With DFT (PBEsol), we obtain for the (100) surface of CuTa2O6 (P-1) (10.9 Å film) (remark: not the ground state) a net moment of 0.11 μB per atom.
Calculations on a neutral V(Fe) center in Co₂FeCr (No. 123) (32-atom simulation cell, with respect to the elemental phases) with OFR2 (remark: doubtful: it includes the strain energy of another functional's geometry) yield a defect formation energy of 3.54 eV.